Task: estimate the r2SCAN+rVV10 result for FeNiSi (P6$_{3}$/mmc).
Answer: maximum atomic magnetic moment μ$_{max}$ 2.52 Bohr magnetons, μ$_{0M}$ 0.00 T, Fermi-level spin polarization magnitude 0.0 % and magnetic energy difference ΔE = E$_{other}$ − E$_{FM}$ (lowest-energy other order) -59.5 meV per magnetic atom

Q: What does HSE06 give for LuSbO$_{4}$ (I4$_{1}$/a)?
A: The calculated band gap is 4.25 eV.

Q: What does r2SCAN+U+rVV10 give for FeBrCl (Pmn2$_{1}$)?
A: The total magnetic moment per atom is 0.00 μB/atom.

Q: What does r²SCAN give for CuSeCN (P63mc)?
A: The calculated E$_{g}$ (direct) is 2.16 eV.

Q: What does r²SCAN give for NaSbO$_{3}$ (sodium antimonate) (Fddd)?
A: The calculated band gap is 3.23 eV.
In experiments on NaSbO3 (ilmenite, R-3), the band gap is 3.6 eV.

Task: estimate the PBE result for ilmenite-type LiAsO3 (R-3).
Answer: bulk elastic modulus 85 GPa

Task: estimate the PBE result for NbSe$_{2}$Br$_{2}$ (P-1).
Answer: enthalpy of formation -0.78 eV per atom

Task: estimate the PBE result for TlAgS (Pnma).
Answer: V/N 25.3 Å^3/atom

Q: What does PBE give for double perovskite La$_{2}$MgSnO$_{6}$?
A: The V/N is 13.4 Å^3/atom.

Task: estimate the r²SCAN result for Cs6Tl2Pb3Sn4 (P1).
Answer: theoretical density 4.97 g/cm³, energy above the convex hull of competing phases 16 meV per atom and cohesive energy per atom 2.31 eV per atom

Task: estimate the r²SCAN result for Cs2ZnSiTe4 (I-42m).
Answer: total magnetic moment per atom 0.00 μB/atom

Q: What does r²SCAN give for HfZrO4 (P-4m2)?
A: The theoretical density is 8.25 g/cm³, the energy above the convex hull of competing phases is 37 meV per atom and the cohesive energy per atom is 7.64 eV per atom.

Q: What does r2SCAN+rVV10 give for KNbCl$_{6}$ (potassium hexachloroniobate(V)) (Cc)?
A: The V/N is 29.3 Å^3/atom.

Task: estimate the r2SCAN+rVV10 result for NaMn2Cd2P3 (R3m).
Answer: total magnetic moment per atom 0.00 μB/atom

Task: estimate the r2SCAN+rVV10 result for FeGe$_{2}$I$_{6}$ (C2/m).
Answer: theoretical density 4.97 g/cm³, energy above the convex hull of competing phases 84 meV per atom and cohesive energy per atom 2.66 eV per atom

Task: estimate the PBE result for K$_{4}$I$_{3}$Cl (Pm-3m).
Answer: theoretical density 2.74 g/cm³, energy above the convex hull of competing phases 31 meV per atom and cohesive energy per atom 2.70 eV per atom